r2SCAN ΔSCF on r2SCAN+rVV10 geometries gives an N atom (in a molecule with no bond to the surface; bonded to 2 C and Hf; one of 3 alike) of intact adsorbed HfCp(NMe2)3 on am-SiO2 with a surface OH concentration of 4.1 per nm² (adsorption density 0.69 nm⁻²) (remark: not checked against measurements; one small patch, and a learned potential made the glass; the surface is metastable, as it has a lower form; at best metastable, as a reacted form is lower) a N 1s core-level shift relative to N bonded to 2 C and one Hf in gas-phase CpHf(NMe2)3 of 0.47 eV, an initial-state component of the N 1s chemical shift with respect to N with one Hf and 2 C neighbours in cyclopentadienyl tris(dimethylamino)hafnium vapour of 1.11 eV and a final-state (relaxation) contribution to the N 1s binding-energy shift vs N bound to 2 C and one Hf in gaseous CpHf(NMe2)3 of -0.64 eV.